First-principles data

| formula | symmetry | case | functional | remark | result |
|---|---|---|---|---|---|
| AlO adsorbed on RuAl(110) exposing both Al and Ru atoms | - | - | r²SCAN+rVV10//rev-vdW-DF2 | the same calculation in rev-vdW-DF2 missed its lab check; the slab's lower magnetic state isn't used | E_f [reference phases: Al(s), H2O(g), H2(g)] -1.47 eV |
| A-lanthanum sesquioxide | - | vanadium incorporated on the La sublattice, μ_tot(q = +1) = 1 μB, μ_tot(q = 0) = 2 μB | DFT (r2SCAN) | the host also self-traps holes; from an extrapolated curve; such barriers missed their lab check, and real ones can be far lower | classical activation energy for hole capture at charge 0, from the CC diagram 0.38 eV |
| monoclinic HfO2 | P21/c | Y on Hf's site next to Zr on Hf's site, charge +1, spin 1, about C1 symmetry, nucleus: O with 3 Hf at 2.06 to 2.16 Å, 2.6 Å from the atom with the most spin | hybrid DFT (HSE06) | - | p-projected spin magnetization within the atom's PAW sphere 0.081 electrons |
| ZrN | Fm-3m | Ta on Zr's site at the coherent twin boundary through the cations on (111) | PBEsol on r²SCAN geometries | not checked against measurements | E_seg at the site nearest the fault plane, negative for binding -0.115 eV |
| S in place of Al at the coincident-lattice interface between the Al-terminated (001) face of θ-CuAl2 and the Ta-terminated (0001) face of WC-type TaN | - | A = 1.08 nm² per solute, coincidence lattice of 3:15 surface meshes, azimuthal rotation 15°, TaN strained by 0.1% and -3.7% | DFT (r2SCAN) | not checked against measurements; an idealized interface, with no sites tried inside the TaN | min E_seg vs. substitutional solute in bulk CuAl2 (E_seg < 0: segregation favored) -0.78 eV |
| a parallel bilayer of GaSe-type AlSe on GaSe in AbbA BccB stacking | - | sites lettered from the bottom, anions in capitals, strained to a common lattice | optB86b-vdW | not checked against measurements | dipole potential step (upper vacuum relative to lower vacuum) 23.5 mV; interlayer shear mode frequency in the rigid-layer approximation 14.2 cm-1; interlayer breathing mode frequency in the rigid-layer approximation 27.5 cm-1 |
| bare α-Al2O3(0001) | - | surface Al atom (bonded to 3 O, and to C of the adsorbate; 0.4 Å above the adsorbate-free surface's top heavy atom) beside intact adsorbed CH2, coverage 0.73 per nm² | r²SCAN on r²SCAN+rVV10 geometries | - | Q_Bader of Al (ground state) 2.41 e; atoms-in-molecules (AIM) charge on Al with the core vacancy present and its charge counted 2.75 e |
| platinum dialuminide | Fm-3m | fluorite-type, (001)[110] shear at a fixed pressure of 8 GPa, other stresses relaxed, stresses and strains counted from the 8 GPa hydrostatic state | DFT (r2SCAN) | past the first instability in r2SCAN | lowest Christoffel eigenvalue ρv² over all propagation directions at 10.5% shear strain -2.7 GPa; lowest Christoffel eigenvalue ρv² over all propagation directions at 14% shear strain -8.4 GPa; lowest Christoffel eigenvalue ρv² over all propagation directions at 21% shear strain -29.8 GPa; lowest Christoffel eigenvalue ρv² over all propagation directions at 30.5% shear strain -25.2 GPa |
| Ti5Si3 | P63/mcm | Ga on Si's site, rich limits set by the pure elements or spontaneous vacancies, ignoring other compounds | RPBE on r²SCAN geometries | not checked against measurements | defect formation energy of dissolved Ga, Ti-rich chemical potentials, bulk Ga reference -1.12 eV; defect formation energy of dissolved Ga, Si-rich chemical potentials, bulk Ga reference 0.89 eV |
| fluorinated monoclinic HfO2(-111), with 18.3 F per nm² | - | reaction Hf* + 4 F* + SiCl4(g) → Hf vacancy + HfF3Cl(g) + SiFCl3(g) at a top Hf atom (originally bonded to 6 F; already out on the surface, 6.3 Å from its lattice site), in a rebuilt form of the surface, 1.31 nm² cell | RPBE//r²SCAN+rVV10 | r2SCAN+rVV10 missed its lab check on which materials etch; the surface has many rebuilt forms, and lower ones may exist; the surface is metastable, as it has a lower form | net reaction energy per atom removed 0.65 eV |
| Ir(111) surface with a 1/4 ML (2×2) oxygen overlayer in fcc hollow sites | - | Co atom (bonded to 5 C and Co) of intact adsorbed dicobalt hexacarbonyl tert-butylacetylene, adsorption density 0.98 nm⁻² | RPBE ΔSCF on r²SCAN+rVV10 geometries | not checked against measurements; at best metastable, as a reacted form is lower; less sure for a transition metal in a compound | core-level Co 2p3/2 binding-energy shift (relative to Co bonded to 5 C and Co in gaseous CCTBA, after adding the adsorbate-free surface's work function) -1.78 eV |
| Tc + Re system (two neutral atoms in free space) | - | lowest state found, E_int/V_nn, with V_nn the nuclear repulsion energy | scalar-relativistic r²SCAN | not checked against measurements; r2SCAN's free Tc atom has a configuration that isn't the lowest in CCSD(T); lacks spin-orbit coupling, which matters here | screening function Φ(R = 1.8 Å) -6.96e-05; screening function Φ(R = 2 Å) -0.000129 |
| substitutional Ga on an Hf site near the amorphous HfO2/amorphous In3GaZn2O8 interface | - | z = 5.8 Å into a-HfO2 (z = 0 at interface 1), bonding neighbors: 6 O | hybrid DFT (HSE06) | one site in one model; a metastable level; involves a charge at which the stack's own anions bond to each other; this method missed its lab check; includes rebonding | mass-weighted distortion ΔQ (+1/0) 7.0 amu^½ Å |
| GaN(0001) with three quarters of the topmost Ga atoms bearing OH and the remaining quarter bearing H2O | - | reaction O-H* + Ti(NMe2)4 → O-Ti(NMe2)3* + HNMe2 (first ligand exchange), surface supercell of 1.05 nm² | r²SCAN+rVV10 | other bonds change too; the polar slab has an unscreened field | zero-point energy correction to the reaction energy from the separated reactants to the separated products 0.08 eV |
| amorphous In-Ga-O with In:Ga = 1:5 | - | O atom (bonded to 1 In and 2 Ga; 3.41 Å from the defect) at interstitial H (charge -1; as H on metal; nearest metals Ga at 1.6 Å, In at 2.0 Å, In at 3.3 Å, Ga at 3.4 Å and Ga at 3.5 Å) | HSE06 on r²SCAN geometries | such values missed their lab check; a learned potential made the glass; usually not the lowest form at this charge | ¹⁷O QCC (C_Q) 6.64 MHz |
| α-cristobalite SiO2(101) with 4.9 single silanols per nm² | - | band of the bend of OH bonded to Si (mixed with the Si-O stretch of OH bonded to Si; motion of the slab's own bonds; 5 modes per cell) at the reacting site after the step O-SiMe3* + Si2Cl6 → O-Si(SiCl3)Cl2* + SiMe3Cl (earlier: SiMe3(NMe2) binds at O-H and loses NMe2 as HNMe2; SiCl3 = trichlorosilyl), 1.6 nm² cell | r²SCAN+rVV10 | the product may have lower forms | weight of the assigned motion in the band 62 % |
| bare InP(110) | - | band of the C-H stretch of CH3 bonded to N (the lower in wavenumber of 2 such; one mode per cell) at the reacting site after the step SiMe3(NMe2) → SiMe3* + NMe2*, simulation cell of 1.5 nm² | DFT (PBEsol) | not checked against measurements; the product may have lower forms | absolute IR intensity A per cell (E-field perpendicular to the surface) 13 km/mol |
| p(2×2)-reconstructed Si(100) (initially bare, buckled dimers) after an uptake of 13.5 F atoms nm⁻² | - | one impact of a neutral 15 eV Ar atom, incident normal to the surface, aimed at a point 0.1 Å from the highest Si atom, on a line 1.30 Å from F 0.8 Å above the top and 1.50 Å from F 0.6 Å above the top, slab at 0 K, at the time of maximum force acting on the projectile | RPBE on r²SCAN geometries | not checked against measurements; one trajectory, not a mean | potential energy with respect to the substrate at rest and the projectile at infinite separation 8.28 eV |
| magnesium monoxide | Fm-3m | Mg-vacancy-assisted migration of Mg-site Li, path: the lowest for long-range travel, charge -3 | hybrid DFT (HSE06) | the pair may not be bound; not checked against measurements | diffusion energy barrier 1.40 eV |
| wurtzite zinc monoxide | - | N_O-Cu_Zn, charge -1, spin 1/2, about C3v symmetry, nucleus: Zn with 4 O at 1.95 to 1.99 Å, 3.22 Å from the atom with the most spin, mean of 6 alike | DD-PBE0 on HSE06 geometries | - | C_Q(⁶⁷Zn) -5.30 MHz; atomic spin population (Voronoi partitioning) 0.000 electrons |
| GaAlSb2 | P-4m2 | interstitial Zn, an ordered alloy | r²SCAN+rVV10 | this charge state isn't settled | Zn–Sb nearest-neighbour bond length for charge +2 2.66 Å; Zn–Al nearest-neighbour bond length for charge +1 2.64 Å |
| the reactant complex of the gas-phase oxidative addition CuCp + H2O → CuHCp(OH) | - | singlet | ωB97X-D3(BJ) | - | d(O–H) for the bond broken by the reaction 0.97 Å; Mayer bond order of the O–H bond broken in the reaction 0.96; Cu-O bond distance (bond that forms during the reaction) 2.03 Å; Mayer bond order of the Cu–O bond formed in the reaction 0.36; Cu-H bond distance (bond that forms during the reaction) 2.54 Å; Mayer bond order of the Cu–H bond formed in the reaction 0.00 |
| wet-etch step in which aqueous HF2⁻ and NH4⁺ together break the W-O bond of the WO3 model WO2(OH)-OWO2OH | - | 3 extra explicit H2O, [preassociated etchant] = 1 M, via initial coordination of the entering group to the metal | ωB97M-V/C-PCM//B3LYP-D4 | this method missed its lab check; the vibrations don't confirm a saddle; includes the metal's uptake of water; the metal may hold too few waters; forms with a further bridge, which can be much lower, were left out | G(TS3, W-O breaking) − ΣG(isolated reactants) at 25 °C -92.8 kJ mol⁻¹ |
| interstitial Ga in amorphous Ni50Ta50 | - | atom relaxed after insertion at the largest voids, unweighted mean over sites | DFT (r2SCAN) | this method missed its lab check; a learned potential made the glass; some hops end in hardly any well; single hops understate the barrier to diffusion | single-hop diffusion barrier, easiest hop 1.36 eV |